a free-standing (111) film of 8 cation layers cut from polar orthorhombic (Pca21) HfO2, polar axis c, in-plane lattice relaxed, with areas as cut, bare / one-shot HSE06 on r2SCAN+rVV10 orbitals and geometries (remark: not checked against measurements; the k-mesh can miss a band edge) / ionisation energy of the positively polarised face: 4.22 eV / ionization potential of the negatively polarized surface: 8.05 eV / EA (positive polar face): 1.73 eV / electron affinity (negative polarization face): 5.56 eV / calculated electronic band gap (counting any surface states): 2.49 eV
polar orthorhombic (Pca21) Hf$_{0.5}$Zr$_{0.5}$O$_2$ with Ca on 3.12% of the cation sites and compensating vacancies on 1.56% of the O sites, (111) thin film under +2% epitaxial strain, equal biaxial, one Zr$_{16}$Hf$_{15}$CaO$_{63}$ SQS supercell, single-domain, Cartesian 1 along the longest lattice vector of the polar cell, 3 along +P with fluorite as the zero of polarization / GGA-PBEsol (remark: not checked against measurements) / elastic stiffness C$_{11}$: 291 GPa / elastic stiffness C$_{22}$: 358 GPa / elastic stiffness C$_{33}$: 360 GPa / elastic stiffness C$_{23}$: 115 GPa / elastic stiffness C$_{13}$: 88 GPa / elastic stiffness C$_{12}$: 112 GPa
Li–Mn pair (neutral atoms, isolated), spin treatment: unrestricted, state: lowest found / scalar-relativistic r2SCAN (remark: spin-contaminated, so the true ground state's may differ) / net unpaired electron count at an internuclear distance of 1.1 Å: 2 / net unpaired electron count at an internuclear distance of 1.2 Å: 2 / net unpaired electron count at an internuclear distance of 1.4 Å: 4 / net unpaired electron count at an internuclear distance of 1.5 Å: 4 / net unpaired electron count at an internuclear distance of 1.6 Å: 4 / net unpaired electron count at an internuclear distance of 1.8 Å: 4
model native oxide of Mo: a-MoO$_3$, 4.1 OH nm⁻², reaction Ru(tmm)(CO)3 → Ru(tmm)(CO)2* + CO (Ru(tmm)(CO)3 = tricarbonyl(trimethylenemethane)ruthenium) at a full inhibitor layer of acetic acid (bound by AcOH + OH* → C2H3O2* + H2O; 4.1 per nm²), 1.46 nm² slab cell, gas phase at 10 Pa / transition-state theory on HSE06-D3(BJ)//r2SCAN+rVV10 (remark: not checked against measurements; from a constrained structure, not a true saddle; one patch of a glass that a learned potential made; the reference layer relaxed to a lower form; with estimated vibrations) / log10 of the fraction of impinging molecules that react at 250 °C: -15.6
gas-phase reaction Ga(iPr)3 + H2O → Ga(iPr)2(OH) + C3H8 / r2SCAN-D4//PBE0-D3(BJ) (remark: not checked against measurements) / 298 K reaction enthalpy: -102.8 kJ/mol
reaction cyclo[CH2CH2CH2CH2CH2CH2]* → cyclo[CH2CH2CH2CH2CH2CH]* + H* on Al-terminated γ-TiAl(110) / harmonic transition-state theory on r2SCAN+rVV10//rev-vdW-DF2 (remark: the same calculation in rev-vdW-DF2 missed its lab check on barriers; the slab's lower magnetic state isn't used) / log10 of the forward rate constant in s⁻¹ at 200 °C: -2.2 / log10 of the forward rate constant in s⁻¹ at 300 °C: 0.3 / log10 of the forward rate constant in s⁻¹ at 400 °C: 2.1 / base-10 logarithm of the reactive sticking coefficient at 300 °C: -11.8
the reaction CNH2* → NH2* + C* on Ni/Si-terminated NiSi(111) / harmonic transition-state theory on rev-vdW-DF2 (remark: this method missed its lab check on barriers) / log10 of the forward rate constant in s⁻¹ at 200 °C: 5.2 / log10 of the forward rate constant in s⁻¹ at 300 °C: 6.8 / log10 of the forward rate constant in s⁻¹ at 400 °C: 7.8
low-density amorphous structure of InGaZnO$_4$ at 4.75 grams per cubic centimetre, In atom (bonded to 6 O at 2.07 to 2.57 Å), no defects, quench #7 / HSE06 on r2SCAN geometries (remark: such values missed their lab check, which had only other elements; a learned potential made the glass) / ¹¹⁵In C_Q: 248 MHz
C$_2$H$_2$* on Al-terminated Al$_3$Ta(110) / rev-vdW-DF2 / adsorption zero-point energy difference, adsorbed minus free state: 0.08 eV / Bader charge on the adsorbate (net): -1.71 e / adsorption-induced work function shift Δφ for a surface area of 1.4 nm² per adsorbate: -0.07 eV / highest-frequency harmonic mode of the adsorbate: 2967 cm^-1
H at an interstitial site in amorphous In-Ga-Zn oxide (In:Ga:Zn = 4:2:3 at. ratio), -1 charge state, H–Zn and H–In bond lengths 1.69 and 1.95 Å, shortest H···O distance 2.53 Å / r²SCAN (remark: a learned potential made the glass; this method's wavenumbers just missed their lab check) / wavenumber of the stiffest harmonic H mode: 1523 cm^-1 / H Bader charge: -0.46 e
Mo–Hf pair (neutral atoms, isolated), lowest state found, head-on (180° c.m. scattering), c.m. energies / scalar-relativistic PBE0 (remark: not checked against measurements; lacks spin-orbit coupling, which matters here) / closest-approach distance at 1 eV: 1.772 Å / closest-approach distance at 3 eV: 1.698 Å / closest-approach distance at 10 eV: 1.552 Å / closest-approach distance at 30 eV: 1.372 Å / closest-approach distance at 100 eV: 1.144 Å
amorphous 10:1:1 indium-gallium-zinc oxide, O atom (bonded to 4 In; 3.52 Å from the defect) at an O vacancy holding two H (charge +2; as one H on metal and a hydroxyl; the missing O was bonded to 4 In; nearest metals In at 2.1 Å, In at 2.2 Å, In at 2.3 Å, In at 2.3 Å and In at 3.4 Å) / HSE06 on r2SCAN geometries (remark: such values missed their lab check; a learned potential made the glass) / C_Q(¹⁷O): 2.05 MHz
amorphous indium gallium oxide with an atomic In:Ga ratio of 1:1, In atom (bonded to 5 O; 3.50 Å from the defect) at interstitial H (charge -1; as a hydroxyl; nearest metals Ga at 2.5 Å, In at 2.6 Å, Ga at 2.8 Å, In at 3.2 Å and In at 3.3 Å) / r²SCAN (remark: not checked against measurements; a learned potential made the glass; metals trap two of the electrons, and in HSE06 such forms are almost never as stable as charge +1; without the cell's charged background, about 0.2 eV higher per unit of positive charge; with the core hole its sign may differ) / initial-state In 1s core-level binding energy shift relative to the In average in the defect-free film: -0.26 eV / initial-state chemical shift of the In 1s XPS binding energy from the same atom's defect-free value: -0.04 eV
amorphous indium zinc oxide with an atomic In:Zn ratio of 5:1, O atom (bonded to 3 In and 1 Zn at 2.05 to 2.16 Å), no defects, quench #1 / HSE06 on r2SCAN geometries (remark: such values missed their lab check; a learned potential made the glass) / C_Q(¹⁷O): -1.82 MHz
one adsorbed Ir atom at an A-type step (square microfacet) of Ir(111) with an alternating Ir–Bi step edge / GGA-PBEsol (remark: the adatom is metastable, as it's lower once it enters or rearranges the surface; the added element's arrangement is assumed) / E(step foot) − E(terrace): -1.278 eV
interstitial carbon at an asymmetric 22° grain boundary in hexagonal close-packed ruthenium, boundary planes (10 $\bar{9}$ $\bar{1}$ 7)/(5 $\bar{1}$1 6 7), site no. 3 of 101 in order of increasing energy from a machine-learning potential, 0.84 solutes per nm² / r2SCAN + Landauer transport (remark: this method missed its lab check on pure metals' clean boundaries) / ΔRA relative to the clean boundary: -0.014 fΩ m² / resistance-area product: 0.648 fΩ m² / average reflection probability R for electrons incident from the (10 $\bar{9}$ $\bar{1}$ 7) grain: 50.2 % / average reflection probability R for electrons incident from the (5 $\bar{1}$1 6 7) grain: 51.3 % / areal Landauer conductance: 0.7828 ×10¹⁵ S/m²
tetragonal Ta$_2$Si (ditantalum silicide) [No. 140], silicon self-interstitial (Si$_\text{i}$) / r2SCAN + dilute-defect thermodynamics (remark: not checked against measurements; a host atom left its site as it relaxed) / effective E$_f$ of the defect in stoichiometric material at low T: 5.40 eV
Cl substituting for Co at the Σ3 (112)[1-10] symmetric tilt grain boundary in fluorite CoSi2, one solute atom per 1.04 nm² / RPBE (remark: not checked against measurements; the fracture surfaces are metastable) / solute-induced change in the work of separation per solute atom in the Rice-Wang model, lowest-energy site on either fracture surface (negative = embrittling): -4.72 eV
the reaction Rh(acac)* → Rh(CH3C(O)CC(CH3)O)* + H* on Al/Rh-terminated RhAl(110), acac: acetylacetonate / harmonic transition-state theory on r2SCAN+rVV10//rev-vdW-DF2 (remark: the same calculation in rev-vdW-DF2 missed its lab check on barriers) / log10 of the forward rate constant in s⁻¹ at 200 °C: 6.5 / log10 of the forward rate constant in s⁻¹ at 300 °C: 7.6 / log10 of the forward rate constant in s⁻¹ at 400 °C: 8.4 / common logarithm of the rate constant of the back reaction in s⁻¹ per site, at 300 °C and unit coverages: 7.1
gas-phase dissociation InMe2(dmp) → InMe2 + dmp, dmp: 3-dimethylaminopropyl / ωB97M-V//ωB97X-D3(BJ) (remark: not checked against measurements) / BDE(0 K): 3.29 eV
polar orthorhombic (Pca21) Hf0.5Zr0.5O2 with Nd on 12.5% of the cation sites and compensating vacancies on 3.12% of the O sites, stress-free, one quasi-random Hf14Zr14Nd4O62 cell, single domain, axis 1 the long one and 3 along the polarization as counted from fluorite / LDA (remark: not checked against measurements) / e$_{33}$: -1.19 C/m2 / e$_{31}$: -0.12 C/m2 / e$_{32}$: -1.12 C/m2 / e$_{15}$: 0.23 C/m2 / e$_{24}$: 0.86 C/m2
Ti–Y pair (neutral atoms, isolated), lowest state found, head-on (180° c.m. scattering), c.m. energies / scalar-relativistic MP2 (remark: not checked against measurements; less sure, as one determinant describes the pair poorly) / closest-approach distance at 1 eV: 2.017 Å
F-terminated rutile SnO$_2$(110) (terminal fluorine 4.7 nm⁻², bridging fluorine 4.7 nm⁻²) with HF then adsorbed at a coverage of 4.7 nm⁻², removal of one surface atom as H2O(g), in-plane supercell area: 1.29 nm2 / RPBE//r2SCAN+rVV10 (remark: not checked against measurements; a rebuilt layer, which a real surface needn't reach; an upper bound; sensitive to the slab's thickness) / lowest removal energy found among the sites, with any ligands supplied by the surface: 0.54 eV
I-doped β-Ga$_2$O$_3$ (C2/m, 2.78% of O sites substituted, 1.6×10²¹ cm⁻³), periodic array of neutral dopants, site beside 3 Ga (1 of them tetrahedral), at the undoped r2SCAN lattice, no spin-orbit coupling / HSE06 on r2SCAN geometries (remark: this method missed its lab check; forms that distort the whole host were lower) / calculated ΔE$_g$ (undoped host, same electron density, jellium background): -0.168 eV / optical gap widening in a charged cell of the undoped host with as many extra electrons and a uniform positive background: 1.290 eV / optical effective mass of the undoped host with the same number of electrons added in a jellium background: 0.450 mₑ / Drude plasma frequency of the pristine host with the same electron concentration and a uniform compensating background: 2.20 eV
hydroxylated α-cristobalite SiO$_2$(101) with 4.9 single silanols per nm², reaction O-Hf(C5H5)(NMe2)2* + O3 → O-Hf(NMe2)2(C5H5O3)* (oxidant's insertion; following O-H* + HfCp(NMe2)3 → O-Hf(C5H5)(NMe2)2* + HNMe2; the grafted Hf is bonded to one O of the surface), 1.63 nm² simulation cell / transition-state theory on HSE06-D3(BJ)//r2SCAN+rVV10 (remark: not checked against measurements; a lower path may exist; a spin crossing wasn't calculated; one determinant describes ozone poorly) / log10 r (r in s⁻¹ per free site), from the gas phase at 1 Torr and 100 °C: -2.6 / log10 r (r in s⁻¹ per free site), from the gas phase at 1 Torr and 200 °C: -1.9 / log10 r (r in s⁻¹ per free site), from the gas phase at 1 Torr and 300 °C: -1.3 / log10 r (r in s⁻¹ per free site), from the gas phase at 1 Torr and 400 °C: -1.0
hexagonal Ti$_5$Si$_3$ (pentatitanium trisilicide) [No. 193], vacancy-assisted nickel migration, replacing titanium, with a titanium-site vacancy as its partner / RPBE on r2SCAN geometries (remark: not checked against measurements; a lower electronic state may exist; activation energies built on it missed their lab check) / migration barrier E$_m$ (∥ [001]): 2.32 eV / E$_{saddle}$,max (solute hops) − E$_{min}$ (solute–vacancy pair): 1.53 eV
Tc–Hf pair (neutral atoms, isolated), best candidate found for the electronic ground state / scalar-relativistic r2SCAN / highest occupied molecular orbital (HOMO) energy at r = 0.35 Å: -4.62 eV / highest occupied molecular orbital (HOMO) energy at r = 0.4 Å: -2.79 eV / highest occupied molecular orbital (HOMO) energy at r = 0.45 Å: -2.91 eV / highest occupied molecular orbital (HOMO) energy at r = 0.5 Å: -2.02 eV / highest occupied molecular orbital (HOMO) energy at r = 0.6 Å: -1.89 eV / highest occupied molecular orbital (HOMO) energy at r = 0.7 Å: -2.14 eV
silicon-I, aluminum–oxygen complex (Al$_\text{Si}$–O$_\text{i}$), charge -1, C1 but nearly Cs symmetry, local vibrational mode: the highest of 2, an asymmetric Si-O-Al stretch / r²SCAN / harmonic wavenumber ν̃: 1136 cm^-1 / harmonic mode frequency ω (64-site supercell, Brillouin zone sampled at one point): 1103 cm^-1 / harmonic frequency ω with the defect oxygen atom labeled as ¹⁸O instead of ¹⁶O: 1085 cm^-1 / harmonic frequency with one ²⁸Si atom 1.59 Å from the defect's O replaced by ³⁰Si: 1130 cm^-1
one Nb atom on free-standing monolayer 1H-WS2 with one S vacancy in the upper face, where it lands from below / r2SCAN+rVV10 (remark: this method missed its lab check) / z coordinate relative to the sheet's mid-plane: -3.01 Å
gaseous Co(iPr-fmd)3, iPr-fmd: N,N'-diisopropylformamidinato / ωB97M-V//PBE0-D3(BJ) / spin multiplicity of the ground state: 1
an isolated pair of neutral Ir and Hg atoms, lowest electronic state found, head-on collision, by centre-of-mass energy / scalar-relativistic MP2 (remark: not checked against measurements; lacks spin-orbit coupling, which matters here; less sure, as one determinant describes the pair poorly) / closest-approach distance at 1 eV: 2.173 Å / closest-approach distance at 3 eV: 2.026 Å / closest-approach distance at 100 eV: 1.285 Å
gas-phase reaction CH3CH(CH3)CH3 → CH3C(CH2)CH3 + H2 / rev-vdW-DF2//PBE0-D3(BJ) (remark: not checked against measurements) / ΔH$_r$(T = 298 K): 106.8 kJ/mol